SnSiO2F4 in P-1; r2SCAN+rVV10; computed bandgap: 4.11 eV
LiSr10Au3O15 in Cm, (001) surface; r2SCAN+rVV10 (remark: may be polar); surface formation energy: 0.80 J m-2